Q: What does r²SCAN+rVV10 (on a learned potential's structures, which DFT didn't relax again where its forces were small, with any size correction from that potential's own relaxations) give for AgCl [P6_3/mmc] (ion: Ag, by: vacancy, directions: 1)?
A: The silver vacancy migration energy is 0.12 eV.